Crystal	Space group	Theory	Remark	Formation energy [eV atom⁻¹]
orthorhombic MgHg₂O₃	Cmc2₁	MACE-MPA-0 (machine-learned potential)	-	-1.1
monoclinic ordered Sc₃Hf₁.₅Ti₀.₅N₄	Cm	PBEsol	-	-1.8
cubic IrRaNaH₆	F-43m	PET-MAD-S 1.6 (machine-learned potential)	-	-0.5
monoclinic GaInBa₂O₅	Cm	r2SCAN	-	-2.4
orthorhombic Cr₄N	Fdd2	PET-OMat-S (machine-learned potential)	-	-0.2
cubic Al₄P₃N	Pm-3m	r2SCAN	-	-0.3
tetragonal CoRh	I4₁/amd	PET-OMat-S (machine-learned potential)	-	0.1
tetragonal Al₇Cu₄Co₃	P4/mmm	HSE06	doubtful	-0.4
tetragonal AlCuPt₂	I4/mmm	HSE06	doubtful: it includes the strain energy of another functional's geometry	-0.9
Mg2HgHf3Ti3Ag3	Cmm2	PBEsol	-	-0.1
monoclinic PdNbTaS₆	Cm	r2SCAN+D3(BJ)	-	-1.0
tetragonal CuAu₂Sc₃	P4/mmm	BLYP	doubtful: it includes the strain energy of another functional's geometry	-0.7
monoclinic Ni₂CoPtGe₄	Pm	r2SCAN	-	-0.3
trigonal NbZrHfS₆	P312	r2SCAN+D3(BJ)	-	-1.6
rhombohedral Co₉NbTa₂	R-3m	PBEsol	-	-0.3
rhombohedral ordered BaIn₁.₅Ga₀.₅O₄	R-3m	MACE-MPA-0 (machine-learned potential)	-	-2.0
MoVSe2Te2	Pm	r2SCAN	doubtful: it includes the strain energy of another functional's geometry	-0.5
tetragonal Au₈Ir	I4/mmm	r2SCAN+D3(BJ)-ATM+SOC	-	0.1
double perovskite MoNiBa₂O₆	-	PBEsol	-	-2.3
rhombohedral SrRb₂Se₂O₈	R-3m	r2SCAN	-	-1.7
cubic VRbN₂	Fd-3m	r2SCAN+D3(BJ)	-	-1.0
CaPdO3	P6322	PBEsol	-	-1.6
monoclinic Sn₂SrRbCsS₄	Cm	r2SCAN	-	-1.3
rhombohedral AlMo₂C	R3m	MACE-MPA-0 (machine-learned potential)	-	-0.2
tetragonal GaZn₂Co₂	P4/mbm	PBEsol	-	-0.1
tetragonal Au₂SrP	I-4m2	r2SCAN	-	-0.8
monoclinic BiTl₂LaSe₄	P2/m	rSCAN	doubtful: it includes the strain energy of another functional's geometry	-1.1
tetragonal InPt₂Ti₂	P4/mbm	r2SCAN+SOC	-	-0.9
orthorhombic CuY₂Mg₂	Ibam	LDA	doubtful: it includes the strain energy of another functional's geometry	-0.1
cubic Pb₅Sn₃Cu₄	P-43m	PBEsol+D3	doubtful: it includes the strain energy of another functional's geometry	0.1
Sn3S4Se2	P3m1	r2SCAN+D3(BJ)	-	-0.5
monoclinic Mo₃W₄Ta₄	C2/m	r2SCAN	-	-0.1